Calculated properties

According to RPBE, a single Hf adatom at an A step (with a square microfacet) of Ti(0001) (remark: the same calculation in r2SCAN+rVV10 missed its lab check on metal adatoms) has an atomic adsorption energy at the ascending step edge, relative to the free atom (negative if bound) of -5.466 eV. According to RPBE, a single Hf adatom at an A step (with a square microfacet) of Cu(111) (remark: the same calculation in r2SCAN+rVV10 missed its lab check on metal adatoms; the adatom is metastable, as it's lower once it enters or rearranges the surface) has an atomic adsorption energy at the ascending step edge, relative to the free atom (negative if bound) of -4.693 eV. According to RPBE, a single Rh adatom at an A step (with a square microfacet) of Hf(0001) (remark: the same calculation in r2SCAN+rVV10 missed its lab check on metal adatoms; the slab's magnetism may be an artefact) has an atomic adsorption energy at the ascending step edge, relative to the free atom (negative if bound) of -6.852 eV. At the RPBE level, a single Fe adatom at an A step (with a square microfacet) of Pd(111) (remark: the same calculation in r2SCAN+rVV10 missed its lab check on metal adatoms; the adatom is metastable, as it's lower once it enters or rearranges the surface; the slab's magnetism may be an artefact) shows an atomic adsorption energy at the ascending step edge, relative to the free atom (negative if bound) of -4.297 eV. At the GGA-PBEsol level, an Ag monomer at a close-packed step on V(110) (remark: the same calculation in r2SCAN+rVV10 missed its lab check on metal adatoms) shows an atomic adsorption energy at the ascending step edge, relative to the free atom (negative if bound) of -3.565 eV.